Compound & Space group & Theory & Remark & Enthalpy of mixing ΔH_mix from the R3 end members Hf3S5Te and Zr3S5Te [meV per atom] \\
\hline
triclinic HfS5TeZr2 & P1, No. 1 & CAM-B3LYP & doubtful: it includes the strain energy of another functional's geometry & 0.280 \\